Simulation summary

DFT-HSE06 run on Zr₄Cr (R-3m) finished: bulk modulus = 110 GPa